Simulation summary

GGA-PBEsol gives randomly located aluminum vacancy defects (V_Al) in Os2Al3 intermetallic in I4/mmm (Al-site fraction 10%, overall site fraction 6.0/100) a typical nearest-neighbour Os–Os separation of 2.96 angstrom, a typical separation of Os from its nearest Al neighbour of 2.51 angstrom and a typical nearest-neighbour Al–Al separation of 2.64 angstrom. GGA-PBEsol gives disorder due to antisite defects in osmium silicide (OsSi) in Pm-3m (long-range order parameter S = 0.75, with 1 fully ordered and 0 fully disordered) (remark: the lattice partly rebuilt itself on relaxing) a typical nearest-neighbour Os–Os separation of 2.80 angstrom, a typical separation of Os from its nearest Si neighbour of 2.43 angstrom and a typical nearest-neighbour Si–Si separation of 2.64 angstrom.